Simulation summary

orthorhombic BaAg$_{2}$P$_{4}$ (Fddd, #70)
functional: HSE06
theoretical density: 4.866 g/cc
mean nearest-neighbour (NN) spacing: 2.435 Å
a: 6.683 Å
length of lattice vector b: 8.609 Å
c-axis lattice parameter: 22.63 Å
mean bond length between the Ag site and its 2 nearest neighbours: 2.418 Å

MnFe2In3 (Cmmm)
functional: r²SCAN
theoretical density: 8.271 g/cc
mean nearest-neighbour (NN) spacing: 2.841 Å
a: 4.116 Å
length of lattice vector b: 12.43 Å
c-axis lattice parameter: 4.011 Å
mean bond length between the In site and its 12 nearest neighbours: 2.893 Å